{"formula": "VTaMoNbO8", "sg": "#35", "xc": "PBE", "mean atomic volume [Å3/atom]": 11.6}